Computed values

HSE06 on r2SCAN geometries run on underdense amorphous InGaZnO4 of density 4.75 g/cm³, In atom (bonded to 5 O at 2.05 to 2.27 Å), defect-free, quenched sample 1 (remark: such values missed their lab check, which had only other elements; a learned potential made the glass) finished: QCC C_Q for In-115 = 219 MHz